Computed values

formula & case & theory & remark & thermodynamically stable charge state for all Fermi levels in the gap of amorphous In$_3$GaZn$_2$O$_8$ [e] \\
\hline
vacant O site near the boundary between non-crystalline Al$_2$O$_3$ and non-crystalline In$_3$GaZn$_2$O$_8$ & 3-coordinated site (all Al) in amorphous Al$_2$O$_3$, 0.4 Å away from interface 1 & TASK & one site in one model; shallow levels aren't counted; a lower structure may be missing & 2 \\